First-principles data

Q: What does revTPSS give for Ba3In (#176)?
A: The mass density is 4.75 g/cc and the total DOS at the Fermi energy is 0.71 per eV per atom.

Task: estimate the DFT (r2SCAN) result for Cu2BeSiTe4 (#82).
Answer: mass density 5.59 g/cc, E_hull (compound itself excluded from the hull) 8 meV atom⁻¹ and cohesion energy 3.37 eV atom⁻¹

Q: What does DFT (r2SCAN) give for Rh2InTe (P21/c)?
A: The mass density is 9.85 g/cc, the E_hull (compound itself excluded from the hull) is 41 meV atom⁻¹, the cohesion energy is 4.29 eV atom⁻¹ and the total DOS at the Fermi energy is 0.30 per eV per atom.

Q: What does optB86b-vdW give for La4IrSe3 (#65)?
A: The mass density is 7.34 g/cc, the E_hull (compound itself excluded from the hull) is 19 meV atom⁻¹ and the total DOS at the Fermi energy is 0.87 per eV per atom.